Computed values

compound, space group, case, theory, remark, formation enthalpy [eV/atom]
Lu2TaPO8, Cm, -, DFT (r2SCAN), doubtful: it includes the strain energy of another functional's geometry, -3.06
GeSi2N4, Pm, -, DFT (PBEsol), doubtful: it includes the strain energy of another functional's geometry, -0.89
TaV2RuCN3, P3m1, -, PET-OMAD-S (machine-learned potential), -, -0.64
InGaAl2O6, R3, "R3 ordering, 62% unlike pairs", MS2, doubtful: it includes the strain energy of another functional's geometry, -2.52
ZrTaCl6, Fm-3m, -, SevenNet-0 (machine-learned potential), -, -1.17
VMo4Si10, I4/mmm, -, vdW-DF-cx, doubtful: it includes the strain energy of another functional's geometry, -0.51
Ru3NiRh2Al6, Cmmm, -, TPSS, doubtful: it includes the strain energy of another functional's geometry, -0.83
Pd4GeSi, P-6m2, -, DFT (PBEsol), -, -0.50
ZrWC, P3m1, -, PET-OMAD-S (machine-learned potential), -, -0.41
SrAl2HfO6, P-3m1, -, DFT (LDA), doubtful: it includes the strain energy of another functional's geometry, -3.28
Ti3MoSi4, Pm, -, DFT (PBEsol), doubtful: it includes the strain energy of another functional's geometry, -0.71
HfZrTi2Te8, P2/m, -, r2SCAN+D3(BJ), -, -0.92
CaBAs, C2/m, -, DFT (r2SCAN), -, 0.15
Bi3Se4Br, C2/m, -, DFT (PBEsol), -, -0.45
ZrTaC2, Fd-3m, -, DFT (PBEsol), -, -0.86
MgSiN2, R-3m, -, DFT (LDA), -, -1.32
Cu2GaScSe4, I-4, -, DFT (r2SCAN), doubtful: it includes the strain energy of another functional's geometry, -0.85
Cd4S2SeTe, Cmmm, -, PET-OMAD-S (machine-learned potential), -, -0.40
Ba2ZrTiO6, Fm-3m, -, DFT (r2SCAN), -, -3.51
Ta3AlC2 MAX phase, -, -, PET-OMAD-S (machine-learned potential), -, -0.62
CsLa2CAs, P4mm, -, DFT (PBE), -, -0.27
Sc3Al5N8, Cm, -, DFT (PBEsol), -, -1.54
LaInAs, I41md, -, DFT (PBE), -, -0.74
Sc6CoTe2, P-62m, -, DFT (LDA), -, -0.76